Computed values

[r²SCAN+rVV10] Hf2CrN3 in I4/mmm, (001) surface, 13.1 Å film: calculated Eg = 0.0 eV
[TPSS] CsCl-type InRh: average DOS within approximately ±0.4 eV of the Fermi level = 0.503 states/eV per atom
[PBEsol] MnSe in P63/mmc, (11-20) surface, 5.6 Å film (remark: not the ground state): surface energy γ = 0.7 J m-2
[AM05] Mg6SSe5 in C2/m: hole effective mass (harmonic mean over directions) = 0.371 m_e